First-principles data

When triclinic Sr$_{9}$Al$_{8}$SnSi$_{18}$ (P1) (intermediate pair configuration) is calculated with DFT-PBEsol, the electronic density of states near the Fermi level (within about 0.4 eV) is 0.239 states/eV per atom. When the rhombohedral Cd$_{2}$Zn$_{3}$S$_{3}$Se$_{2}$(11-20) surface (R3m) (8.0-Å-thick slab) is calculated with DFT-r2SCAN, the IP is 6.1 eV. We ran HSE03 on a 2D sheet of rhombohedral TaVMo$_{2}$O$_{11}$ (R3m) (2 monolayers) (remark: doubtful) and found that its IP is 9.7 eV. We ran DFT-HSE06 on monoclinic Na$_{4}$MgSi$_{2}$Se$_{6}$ (C2) and found that its unit-cell edge length a is 7.666 Å, its length of lattice vector b is 11.87 Å, its lattice constant c is 7.080 Å, its ρ is 3.478 g/cm3, its average nearest-neighbor distance is 2.524 Å and its β angle of the conventional unit cell is 106.6 °. In experiments on it, the density is 3.506 g/cm³ (monoclinic, from X-ray cell). When the tetragonal CaCu$_{2}$P$_{2}$(1 0 0) surface (P4/nmm) (7.9-Å-thick slab) is calculated with DFT-PBEsol, the γ$_{surf}$ is 1.0 J m-2. We ran HISS on a (11-20)-oriented film of In$_{2}$CoNiSb$_{2}$ (t$_{film}$ ≈ 9 Å, surface ∥ parent {110}_cubic) and found that its WF is 4.7 eV. When the rhombohedral HoOF(10-11) surface (9.7-Å-thick slab) is calculated with DFT-HSE06 (remark: doubtful), the computed electronic band gap is 4.7 eV. We ran DFT-HSE06 on sulfur on the phosphorus site (next to 1 P and 3 Pd) in rhombohedral Pd$_{3}$AuP$_{8}$ (R-3) (3.12% S doping) and found that its electronic density of states near the Fermi level (within about 0.4 eV) is 0.314 states/eV per atom. We ran MS-B86bl on a neutral V_La center (next to 4 Bi and 8 La) in La6AlBi (No. 123) (32 atoms per supercell) and found that its electronic density of states near the Fermi level (within about 0.4 eV) is 1.218 states/eV per atom. When monoclinic HfZr$_{4}$SSe$_{9}$ (Cm) is calculated with rev-vdW-DF2 (remark: doubtful: the gap is so narrow that the bands may be inverted), the reciprocal of the direction-averaged inverse hole effective mass is 0.549 m_e. We ran DFT-PBEsol on the trigonal KGeO$_{6}$I(11-20) surface (P312) (5.0-Å-thick slab) and found that its E$_{vac}$ − E$_{CBM}$ is 5.0 eV. When tetragonal BaTiNiAs$_{2}$ (I-4m2) is calculated with DFT-PBEsol, the average volume per atom is 21 A^3/atom. When a neutral Y-on-Sc antisite in YSc2N (R-3m) (36-atom cell, from the pure elements) is calculated with DFT-PBEsol, the defect formation enthalpy ΔH$_{f}$ is 0.3 eV. We ran DFT-r2SCAN on a neutral C-on-N antisite (site 3 of 3) in Hf4ZrC2N3 (I4mm) (50-atom cell, from the pure elements) and found that its defect formation enthalpy ΔH$_{f}$ is 1.2 eV. When orthorhombic Mo$_{2}$Ir$_{5}$Pt (Amm2) is calculated with OFR2, the average volume per atom is 14 A^3/atom. We ran HISS on the tetragonal EuCrO$_{4}$(1 1 0) surface (I4$_{1}$/amd) (5.2-Å-thick slab) and found that its maximum local spin moment is 6.706 μ_B.